DFT results

[r²SCAN] As2BeK2Rb2, slab model of the (11-20) surface, thickness: approx. 8 Å, indexing: ordered cell, substitution: Zn for outermost Be: ionization energy = 2.8 eV
[r²SCAN] IORb3 (#194), (11-20) surface, d_slab = 7.7 Å: ionization energy = 2.1 eV
[HISS+SOC] N2STh2 (#164), (11-20) surface, d_slab = 8.0 Å: ionization energy = 4.5 eV
[HSE06] HfRb4Te4 (#121), (110) surface, d_slab = 5.2 Å: ionization energy = 4.3 eV
[PBEsol] Br4Cl2Cs2Po (#139), (101) surface, d_slab = 12.5 Å: ionization energy = 6.4 eV
[r²SCAN] H2HfSe2 (#12), (010) surface, d_slab = 11.4 Å: ionization energy = 5.9 eV
[HSE12s] BaYAgSe3 (Cmcm), (110) surface, 8.1 Å film: ionization energy = 5.3 eV
[HSE12] MgSnF6 (magnesium hexafluorostannate) (#148), (11-20) surface, d_slab = 8.0 Å: ionization energy = 11.6 eV
[PBEsol] AsGa2P (#11), (010) surface, d_slab = 13.7 Å: ionization energy = 4.9 eV
[HSE06] As2Ga3P (#20), (110) surface, d_slab = 10.6 Å: ionization energy = 5.3 eV
[BEEF-vdW] BaTa2O6 (barium metatantalate) (#162), (11-20) surface, d_slab = 5.3 Å: ionization energy = 6.5 eV
[r²SCAN] Cd2MgSSe2 (#36), (010) surface, d_slab = 10.9 Å: ionization energy = 6.2 eV
[HSE03] wolframite-type ScTaO4 (P2/c), (110) surface, 7.3 Å film: ionization energy = 7.6 eV
[WC] BaMgO2 (#62), (010) surface, d_slab = 8.7 Å: ionization energy = 3.3 eV
[LDA] BiCaIO2 (#63), (110) surface, d_slab = 15.7 Å: ionization energy = 5.7 eV
[HSE06@PBE] NbO5Ta (#11), (010) surface, d_slab = 5.7 Å: ionization energy = 7.3 eV
[MS0] GeSi5 (#31), (010) surface, H-terminated 11.6 Å slab: ionization energy = 5.1 eV
[rVV10] As2GeTe4 (#166), two-dimensional (2D) nanosheet, 2 layers thick: ionization energy = 4.9 eV
[WC] La2MgO6Zr (#14), (010) surface, d_slab = 11.5 Å: ionization energy = 5.4 eV
[r²SCAN] S4SnTe, Te(S)^× defect (next to 1 Sn and 2 Te) in a sheet, supercell size: 36 atoms (remark: doubtful): ionization energy = 6.1 eV
[TASK] CsH2N (P21/m), (010) surface, 10.4 Å film: ionization energy = 2.8 eV
[HSE06] Al2AsInSb2 (#44), (010) surface, d_slab = 6.5 Å: ionization energy = 5.5 eV
[PBEsol] Hf2NiPtSi2 (#160), (11-20) surface, d_slab = 10.4 Å: ionization energy = 4.1 eV
[r2SCAN-L] S2Se2SnZr (#12), two-dimensional (2D) nanosheet, 2 layers thick: ionization energy = 6.3 eV